We ran r2SCAN on Tc3Os intermetallic (P63/mmc) and found that its magnetic moment is 0.00 Bohr magnetons per atom.
When the potassium technetium silver hydride KTcAgH9 (Amm2) is calculated with r2SCAN, the magnetic moment is 0.00 Bohr magnetons per atom.
When the sodium aluminum carbide NaAlC (F-43m) is calculated with r2SCAN, the magnetic moment is 0.00 Bohr magnetons per atom.
We ran r²SCAN+rVV10 on CaMg2AsP (P3m1) and found that its magnetic moment is 0.00 Bohr magnetons per atom.
We ran r²SCANh on AlSbTe (Pm) and found that its magnetic moment is 0.00 Bohr magnetons per atom.
When the praseodymium ruthenium iodide Pr3RuI3 (P21/m) is calculated with r2SCAN (remark: 4f moments left out), the magnetic moment is 0.00 Bohr magnetons per atom.
When ordered Hg0.8Cd0.2S (C2) is calculated with r2SCAN, the magnetic moment is 0.00 Bohr magnetons per atom.
When CoPd8 (I4/mmm) is calculated with r2SCAN, the magnetic moment is 0.52 Bohr magnetons per atom.
When H2SO4 (C2/c) is calculated with r2SCAN, the magnetic moment is 0.00 Bohr magnetons per atom.
We ran r²SCAN+D4 on PtTe2Cl6 (P-1) and found that its magnetic moment is 0.00 Bohr magnetons per atom.
When the lithium strontium antimonide LiSrSb (P63/mmc) is calculated with r²SCAN+rVV10, the magnetic moment is 0.00 Bohr magnetons per atom.
We ran r2SCAN on the iron chromium sulfide Fe3Cr5S12 (P-3) and found that its magnetic moment is 0.20 Bohr magnetons per atom.
We ran r²SCAN+rVV10 on ordered Hg0.2Zn0.8S (I-4) and found that its magnetic moment is 0.00 Bohr magnetons per atom.
We ran PBE on stishovite (SiO2) (P42/mnm) and found that its magnetic moment is 0.00 Bohr magnetons per atom.
When SbSiTe3 (R-3) is calculated with r²SCAN+rVV10, the magnetic moment is 0.00 Bohr magnetons per atom.
We ran r2SCAN on the vanadium molybdenum oxide V2MoO6 (C2/m) and found that its magnetic moment is 0.44 Bohr magnetons per atom.
When the calcium indium arsenide CaIn2As2 (R-3m) is calculated with r²SCAN+rVV10, the magnetic moment is 0.00 Bohr magnetons per atom.
We ran r2SCAN on the uranium ruthenium boride URuB (Pnma) and found that its magnetic moment is 0.00 Bohr magnetons per atom.
When the cobalt iodide CoI2 (I-43m) is calculated with r²SCAN+U, the magnetic moment is 0.00 Bohr magnetons per atom.
When wadeite (K2ZrSi3O9) is calculated with r2SCAN, the magnetic moment is 0.00 Bohr magnetons per atom.
We ran r²SCAN+rVV10 on K6BiH2I (Fm-3m) and found that its magnetic moment is 0.00 Bohr magnetons per atom.
When the lutetium zinc hafnium oxide Lu2ZnHfO6 (Ibca) is calculated with r²SCANh, the magnetic moment is 0.00 Bohr magnetons per atom.
When the barium calcium tungsten oxide Ba2CaWO6 (Fm-3m) is calculated with HSE06, the magnetic moment is 0.00 Bohr magnetons per atom.
We ran r2SCAN on NdRhIn5 intermetallic (P4/mmm) (remark: 4f moments left out) and found that its magnetic moment is 0.00 Bohr magnetons per atom.
We ran r2SCAN on AlSi3C4H (P-3m1) and found that its magnetic moment is 0.00 Bohr magnetons per atom.
When the bismuth manganese sulfide Bi2MnS4 (P-1) is calculated with PBE, the magnetic moment is 0.00 Bohr magnetons per atom.
When the radium neodymium bismuth oxide Ra2NdBiO6 (I4/m) is calculated with r2SCAN (remark: 4f moments left out), the magnetic moment is 0.00 Bohr magnetons per atom.
We ran PBE0 on the rubidium fluoride RbF3 (R-3m) and found that its magnetic moment is 0.00 Bohr magnetons per atom.
We ran PBE on Th2Co15Cu2 (R-3m) and found that its magnetic moment is 1.07 Bohr magnetons per atom.
We ran r²SCAN+rVV10 on K3Zn2GaSb3 (P31m) and found that its magnetic moment is 0.00 Bohr magnetons per atom.
We ran r2SCAN on ZrReTc intermetallic (R3m) and found that its magnetic moment is 0.00 Bohr magnetons per atom.
We ran r²SCAN+rVV10 on Li6OF4 (R-3m) and found that its magnetic moment is 0.00 Bohr magnetons per atom.